When the (100) surface of BaAgSi in Immm (4.5 Å film) is calculated with BLYP, the computed energy band gap is 0.0 eV.

When the (10-10) surface of Y3Ag3Si2Ge in P-62m (6.0 Å film) is calculated with DFT (PBEsol), the computed energy band gap is 0.0 eV.

We ran r2SCAN+SOC on the (001) face of Zr<sub>2</sub>HfSc in Pnma, orthorhombic (film thickness 12.8 Å) and found that its computed energy band gap is 0.0 eV.

When Al<sub>2</sub>NiRu in P4/mmm, tetragonal is calculated with AM05, the computed energy band gap is 0.0 eV.